crystal; symmetry; theory; remark; formation energy [eV/atom]
Sn2BiSbSe5; Cmc21; r2SCAN-L; -; -0.30
orthorhombic MgCd3S3Se; Fmmm; SCAN+rVV10; doubtful: it includes the strain energy of another functional's geometry; -0.91
Ag3TaSeTe3; R3m; PBEsol; -; -0.13
rhombohedral Pb2Hg3SSe4; R3m; PBEsol; -; -0.30